Computed values

According to PBE, SnSiO<sub>4</sub> [C2, no. 5] has a computed smallest direct gap of 2.443 eV.